DFT results

CuSi in Immm / HSEsol / density of states within about 0.2 eV of the Fermi level 0.195 states/eV per atom / mean Fermi velocity 10.10 10⁵ m/s